formula & symmetry & system & theory & work function [eV] \\
\hline
(0001) hexagonal Ba1 Sn3 surface & P6$_3$/mmc, #194 & t$_{film}$ = 5.4 Å & GGA-PBEsol & 2.94 \\
(11-20) hexagonal S1 Te1 Y2 surface & P6$_3$/mmc, #194 & t$_{film}$ = 8.0 Å & GGA-PBEsol & 3.09 \\
Zr2Pd2AlSb & I-42d & (110) surface, 6.6 Å film & mTASK & 3.28 \\
(100) tetragonal C4 Mo1 Ta4 surface & I4/m, #87 & t$_{film}$ = 6.9 Å & HSE & 3.63 \\